Al(CH3)2Cl adsorbed on a RuAl(100) slab, Al-terminated and precovered with 2.5 EtCp per nm², 1.61 nm² cell
functional: r2SCAN+rVV10//rev-vdW-DF2
remark: the search may have missed a lower arrangement of the layer; a rough estimate, and no saddle
energy required to push the molecule through the adsorbed layer, relative to the gas: 0.07 eV

Si28B6P4O75 model of BPSG with three B and two P for every 14 Si, reaction P-O + H2S → P-SH + H-O of one molecule with one P-O bond, at one 1.59 Å bond picked as typical, with the attacked P bonded to 4 O, and the leaving O to 1 P and 1 Si at an angle of 129° to the bond
functional: PBE0-D3(BJ) on r2SCAN+rVV10 geometries
remark: the glass is a bond-switching model; the highest of 2 saddles; a higher saddle may lie on the way
calculated E_LUMO − E_HOMO at Γ for the TS cell: 7.08 eV

amorphous In-Ga-Zn oxide (In:Ga:Zn = 2:1:3), O atom (bonded to 2 In and 1 Ga; to 2 In, 1 Ga and 1 Zn without the defect; 3.06 Å from the defect) at interstitial H (charge -1; as a hydroxyl; nearest metals Zn at 2.5 Å, Ga at 2.7 Å, Zn at 2.7 Å, In at 2.9 Å and In at 2.9 Å)
functional: DFT (r2SCAN)
remark: not checked against measurements; a learned potential made the glass; it may ionize in a larger cell; metals trap two of the electrons, and in HSE06 such forms are almost never as stable as charge +1; includes a lasting rearrangement of the glass; without the cell's charged background, about 0.2 eV higher per unit of positive charge; with the core hole its sign may differ
initial-state O 1s binding energy relative to the average for oxygen in the defect-free film: -0.24 eV
ΔE_B(O 1s, initial state) with respect to the same site in the defect-free cell: -0.72 eV

bare Ir(111), ordered monolayer of the thiol C12H23F3S (R-SH → RS* + ½ H2, R = 12,12,12-trifluorododecyl)
functional: r2SCAN+rVV10 on rev-vdW-DF2 geometries
remark: this kind of calculation missed its lab check
grafting density giving the lowest per-molecule energy (of 3.14, 3.93 and 4.49): 3.14 molecules/nm²

acetic acid adsorbed on fluorinated bixbyite Y2O3(111), with 9.3 F per nm², coverage 0.52 per nm², intact
functional: r2SCAN+rVV10
remark: one of several forms of this termination; at best metastable, as a reacted form is lower in r2SCAN+rVV10
shortest O-Y bond length between adsorbate and surface: 2.37 Å
smallest H-acceptor separation among adsorbate-donated O-H···F hydrogen bonds: 1.51 Å
largest Δd(C-O) on adsorption: -0.046 Å
largest Δd(O-H) on adsorption: 0.042 Å
largest C-C bond length change, adsorbed minus free molecule: -0.005 Å

gas-phase silylation reaction TaF5 + SiH4 → Ta(SiH3)F4 + HF
functional: ωB97X-D3(BJ)
S(products) − S(reactants) at 298 K and 1 bar: 19.4 J/(mol K)

gaseous Ta(NEt2)3, name: tris(diethylamido)tantalum
functional: binary-encounter-Bethe (BEB) theory on G0W0 levels//ωB97X-D3(BJ)
remark: not checked against measurements
maximum total ionisation cross section by electron impact: 52.3 Å²
electron energy at the peak of the ionisation cross section: 68 eV

diamond(111) with one H on each top C atom, etch step (*C)3CH + CF3(g) → (*C)3C• + CHF3(g) (CF3• taking H), 0.88 nm² cell
functional: transition-state theory on r2SCAN+rVV10
remark: this method missed its lab check on barriers; semilocal DFT tends to lower or remove radicals' barriers
log base 10 of the number of barrier crossings per second per open site from the gas at 25 °C and 1 Torr: 3.9
log base 10 of the number of barrier crossings per second per open site from the gas at 250 °C and 1 Torr: 3.2
log base 10 of the number of barrier crossings per second per open site from the gas at 600 °C and 1 Torr: 3.1
log10 of the forward rate constant (s⁻¹) at 25 °C, starting from the adsorbed reactant: 11.0
log10 of the forward rate constant (s⁻¹) at 250 °C, starting from the adsorbed reactant: 11.4